| formula | theory | free path beyond which half of the heat is carried at 300 K by the Boltzmann equation in r2SCAN [nm] | share of the heat-carrying phonons' scattering that is by four-phonon collisions at 300 K by the Boltzmann equation in r2SCAN [%] |
|---|---|---|---|
| stannite SnFeCu₂Te₄ | DFT (r2SCAN) | 169.9 | 18.0 |